Simulation summary

[r2SCAN] scandium selenide (Sc3Se4) (No. 65): net spin moment = 0.0 Bohr magnetons per atom
[r2SCAN+U+rVV10] stoiberite (Cu5V2O10): net spin moment = 0.0 Bohr magnetons per atom
[r2SCAN] CaBeAsF (No. 129): net spin moment = 0.0 Bohr magnetons per atom
[revTPSS] L21 Ni2TiIn: net spin moment = 0.0 Bohr magnetons per atom
[r2SCAN] titanium vanadium carbide (Ti3VC4) (No. 221): net spin moment = 0.0 Bohr magnetons per atom
[r2SCAN] intermetallic CaZn10Al2 (No. 69): net spin moment = 0.0 Bohr magnetons per atom
[r2SCAN] nickel germanide (Ni7Ge4) (No. 44): net spin moment = 0.0 Bohr magnetons per atom
[r2SCAN+rVV10] intermetallic Pd2PbBi (No. 8): net spin moment = 0.0 Bohr magnetons per atom
[r2SCAN] calcium yttrium oxide (CaY2O4) (No. 227): net spin moment = 0.0 Bohr magnetons per atom
[r2SCAN] intermetallic Er2Re3Co (No. 194) (remark: 4f moments left out): net spin moment = 0.0 Bohr magnetons per atom
[r2SCAN] Hf4O (Cmce): net spin moment = 0.0 Bohr magnetons per atom
[r2SCAN] calcium scandium manganese silicide (CaScMn4Si4) (No. 123): net spin moment = 0.0 Bohr magnetons per atom
[r2SCAN] intermetallic LaAu (No. 221): net spin moment = 0.0 Bohr magnetons per atom
[r2SCAN+rVV10] Zn2Sn2SbP3 (No. 5): net spin moment = 0.0 Bohr magnetons per atom
[r2SCAN+U] pyroxene CaNiGe2O6: net spin moment = 0.0 Bohr magnetons per atom
[r2SCAN] platinum telluride (PtTe5) (No. 164): net spin moment = 0.0 Bohr magnetons per atom
[r2SCAN] Ba10GdY4Cu15O35 (No. 47): net spin moment = 0.0 Bohr magnetons per atom
[r2SCAN] Ti4Fe3Rh (P4/mmm): net spin moment = 0.1 Bohr magnetons per atom
[r2SCAN+rVV10] SiPo (R3m): net spin moment = 0.0 Bohr magnetons per atom
[r2SCAN] La2In (P-6m2): net spin moment = 0.0 Bohr magnetons per atom
[r2SCAN+U] magnesium chromium fluoride (MgCrF6) (No. 148): net spin moment = 0.2 Bohr magnetons per atom
[r2SCAN] Sm2CoGa8 (P4/mmm) (remark: 4f moments left out): net spin moment = 0.0 Bohr magnetons per atom
[r2SCAN+rVV10] Mg6Se5S (No. 12): net spin moment = 0.0 Bohr magnetons per atom
[r2SCAN] Ba2MnO3 (C2/c): net spin moment = 0.0 Bohr magnetons per atom